- LaRh2Si2N (I4/mmm), (103) surface, ending in half a plane of N over Rh: DFT (r2SCAN) WF 4.10 eV
- Sc4TiN5 (I4/mmm), (001) surface, ending in ScN over ScN, ScN and TiN: DFT (r2SCAN) WF 2.84 eV
- (001)-oriented tetragonal Al4GeIr surface (I41/amd), terminated by a half-occupied layer of IrGe, with 4 Al beneath: DFT (r2SCAN) WF 4.28 eV
- (001)-oriented tetragonal Pd2RuTa surface (P4/mmm), TaRu-terminated, with 2 Pd beneath: DFT (r2SCAN) WF 5.04 eV
- CoPd2Pt (P4mm), (100) surface, ending in half a plane of CoPd over PdPt: DFT (r2SCAN) WF 4.66 eV
- (001)-oriented orthorhombic Ag3Al2Ba surface (Cmcm), terminated by a half-occupied layer of Al, with BaAg3 beneath: DFT (r2SCAN) WF 3.50 eV
- (10-11)-oriented hexagonal Al3RuSc2 surface (P63/mmc), Sc-terminated, with Al beneath: DFT (r2SCAN) WF 4.24 eV
- TiCr3Al2C2 (P3m1), (10-10) surface, ending in Al (out of Cr2Al) over TiCr (out of TiCrAl) and 2 C: DFT (r2SCAN) WF 4.30 eV
- (10-1)-oriented monoclinic CuMnTe4 surface (P2/m), terminated by a half-occupied layer of Cu, with Te beneath: r2SCAN+rVV10 WF 5.11 eV
- (111)-oriented cubic CRu3Sc surface (Pm-3m), C-terminated, with ScRu3 beneath: DFT (r2SCAN) WF 5.16 eV
- stannite Cu2CdSiTe4 (I-42m), (110) surface, ending in Te over 2 Cu: r2SCAN+rVV10 WF 5.28 eV
- (111)-oriented B2 AuMg surface (Pm-3m), Au-terminated, with Mg beneath: DFT (r2SCAN) WF 4.25 eV